* gray tin (Sn), (311) slab, 7.9 Å film, hydrogen-capped: r²SCAN+rVV10 (remark: doubtful: it includes the strain energy of another functional's geometry) surface formation energy with respect to the bulk and H₂ molecules 0.684 J/m2
* GaSiZr₄ in P4/mcc, (101) slab, 4.1 Å film: r²SCAN+SOC calculated band-gap energy 0.0 eV
* Ca₅GeZn₄ in P4/mmm: BEEF-vdW (remark: doubtful: it includes the strain energy of another functional's geometry) formation energy -0.3 eV per atom
* S₂Se₃TeZr₃ in P1: r²SCAN+D3(BJ) mean interatomic distance between tellurium and its 3 nearest neighbouring atoms 2.904 angstrom
* AuNi₆Zn₅ in P2/m, neutral Va_Zn (next to 2 Au, 8 Ni and 2 Zn), 24-atom cell: PBEsol DOS within ~0.4 eV of EF 0.636 states/eV per atom
* AlIr₂W in P4/mmm: PBEsol formation energy -0.6 eV per atom
* Ni10Sn3 in P63/m, Sb substituting for Sn, 1 in 6: HSE06 ΔE_sub -0.2 eV
* Sr2P in R-3m: r2SCAN formation energy -1.0 eV per atom
* C₄HfMoTi₂ in C2/m, (010) slab, 4.6 Å film: r²SCAN+SOC DOS within ~0.2 eV of EF 0.430 states/eV per atom
* KFeTi2O6 in C2/c: PBEsol+DMFT (remark: not the ground state) highest long-lived on-site d-electron moment in the paramagnetic (PM) phase 4.607 μB, maximum short-time (τ = 0) d-shell moment 4.646 μB
* InGa3Al2N6 in P31m, O substituting for N (next to 1 Al and 3 Ga), 1 in 18: LDA (remark: doubtful: it includes the strain energy of another functional's geometry) ΔE_sub -1.0 eV
* Pb₅SSe₄ in I4/m, (110) slab, 13.6 Å film: N12 (remark: doubtful: it includes the strain energy of another functional's geometry) specific surface energy 0.2 J/m2
* Au4Ag2Cd2Sn in C2/m: PET-OMat-S (machine-learned potential) bulk modulus B0 83 GPa
* MgSc2B6, (10-10) film, about 14 Å thick ({11-20} on the underlying hexagonal axes), with Y for the outermost Sc: r2SCAN (remark: doubtful) E_vac − EF 2.8 eV
* Zr2WMo3 in R-3m, neutral W-on-Zr antisite, 24-atom cell: PBEsol DOS within ~0.4 eV of EF 0.632 states/eV per atom
* B₄TaV in P6/mmm, (112̄0) slab, 9.1 Å film: r2SCAN specific surface energy 2.8 J/m2